Calculated properties

## CdZn4Se4Te in #160
Stillinger-Weber (force field) results
remark: without LO-TO splitting
maximum zone-center phonon frequency (no LO-TO splitting): 326 cm^-1

## VNi2S6 in #12
rVV10 results
mean atomic volume: 17.9 Å^3/atom

## rutile MoO2 in P42/mnm
HLE17 results
remark: doubtful: the cells may differ in a second way, such as a distortion that only some of them made, so their differences needn't come from the stated change
magnetic moment: 0.67 μB/atom

## Ga5Al3Te3Se5 in #156, +3.6% shear strain between [11-20] and [1-100]
HSE06+D3(BJ) results
calculated direct gap Eg,dir: 1.170 eV

## CIF3 in #36, -1.5% biaxial strain in the (010) plane
rev-vdW-DF2 results
calculated direct gap Eg,dir: 3.014 eV

## KRb5Ag2Br4 in C2/m, -2.25% uniaxial strain along [100]
DFT-r2SCAN results
electron effective mass: 0.68 m₀

## Ag3TlZrS4 in P-43m, +0.5% biaxial strain in the (001) plane
DFT-PBEsol results
remark: doubtful
electron effective mass: 0.60 m₀

## MgCd3S3Se in #47
DFT-HSE06 results
longest center-to-vertex distance in the S coordination polyhedron: 2.770 Å

## NaLiV2Se3S in #12, +3% biaxial strain in the (001) plane
r2SCAN+D3(BJ) results
harmonic average of the effective mass of holes over crystal directions: 1.251 m₀
energy relative to the unstrained structure: 14.44 meV per atom
⟨σ∥⟩ (tension positive): 4.300 GPa

## MoCr4Ga in F-43m
DFT-HSE06 results
νH: 0.315
vL (polycrystal): 6.915 km s⁻¹
transverse acoustic velocity vT in polycrystalline form: 3.590 km s⁻¹
Debye temperature derived from elastic moduli: 516.7 K

## PdAl2 in Fm-3m, -1% biaxial strain in the (110) plane
DFT-HSE06 results
DOS near EF (about ±0.2 eV): 0.326 states/eV per atom
mean carrier speed at the Fermi energy: 12.44 10⁵ m/s
energy relative to the unstrained structure: 2.284 meV per atom
⟨σ∥⟩ (tension positive): -2.017 GPa

## Li3AgH4Se4 in P2
DFT-PBEsol results
remark: without LO-TO splitting
maximum zone-center phonon frequency (no LO-TO splitting): 2257 cm^-1

## Co2AuSn4 in R-3m, at 5 GPa
OFR2 results
DOS near EF (about ±0.2 eV): 0.479 states/eV per atom

## CaAgSb in Pnma, +1.5% biaxial strain in the (001) plane
DFT-PBEsol results
spectral reflectance at 589 nm: 48.55 %
n(589 nm): 4.590
optical constant k at λ = 589 nm: 2.106
n(193 nm): 1.239
optical constant k at λ = 193 nm: 1.774

## Zn5SeTe4 in #82
DFT-PBEsol results
ΔEf: -0.45 eV per atom

## Zr2IClBr4 in #8, Cm order with 33% unlike pairs
HSE06+D3 results
density: 4.011 g cm⁻³
average distance from each atom to its closest neighbor: 2.665 Å
a: 14.54 Å
cell parameter along the b axis: 12.04 Å
c-axis lattice parameter: 9.608 Å
interaxial angle β in the conventional cell: 101.1 degrees

## HfRh5 in #65, +3% biaxial strain in the (100) plane
PET-OMAD-S (machine-learned potential) results
energy relative to the unstrained structure: 26.48 meV per atom
⟨σ∥⟩ (tension positive): 9.498 GPa

## In3Ga3N2As4 in #156
DFT-PBEsol results
ΔEf: -0.09 eV per atom

## Sc2AlSe in #160
PET-MAD-S 1.6 (machine-learned potential) results
bulk modulus B0: 74 GPa

## WTaCo8Al2 in P3m1
EAM (force field) results
lowest zone-center optical phonon frequency (negative if imaginary): 34.46 cm^-1

## CF5NS2 in P-1, +1% biaxial strain in the (100) plane
DFT (LDA) results
remark: doubtful
harmonic average of the effective mass of holes over crystal directions: 7.256 m₀

## Hf2TiS6 in R-3, at 2 GPa
HSE06+D3(BJ) results
onset of the high-absorption region (α ≥ 10/μm): 2.104 eV
spectral reflectance at 589 nm: 36.59 %
n(589 nm): 4.004
optical constant k at λ = 589 nm: 0.468
n(193 nm): 2.209
optical constant k at λ = 193 nm: 1.569

## In2BiS4 in #74
PET-MAD-S 1.6 (machine-learned potential) results
remark: doubtful: it relaxed to a cell whose proportions differ from the given one's by over 8%
lowest zone-center optical phonon frequency (negative if imaginary): 24.53 cm^-1

## K4Au4SnGe in #5
DFT-HSE06 results
calculated energy gap: 0.00 eV

## YPt3B2 in P6/mmm
DFT-PBEsol results
ΔEf: -0.61 eV per atom

## ScAl3P4S12Se4 in #1
DFT-HSE06 results
calculated direct gap Eg,dir: 2.819 eV
harmonic average of the effective mass of holes over crystal directions: 1.774 m₀
median energy of optical excitations: 7.011 eV

## WPd3 in #223
DFT-HSE06 results
lowest zone-center optical phonon frequency (negative if imaginary): 64.03 cm^-1

## La3Ni2O6 in #139
DFT-PBEsol results
remark: doubtful: two programs disagree under PBEsol
DOS near EF (about ±0.4 eV): 0.508 states/eV per atom

## CsCN in #160
DFT-PBEsol results
electron effective mass: 0.70 m₀

## MgLu2B6 in #191, P6/mmm order with 33% unlike pairs
MACE-MPA-0 (machine-learned potential) results
total energy minus that of the P6/mmm configuration in which 67% of pairs are unlike: -9.208 meV per atom

## ZrC12 in #225
r2SCAN+rVV10+SOC results
DOS near EF (about ±0.4 eV): 0.438 states/eV per atom

## delta-TiH2, +2% uniaxial strain along [110]
DFT-PBEsol results
DOS near EF (about ±0.2 eV): 0.407 states/eV per atom
energy relative to the unstrained structure: -2.494 meV per atom
axial stress under uniaxial loading (tensile positive): -0.820 GPa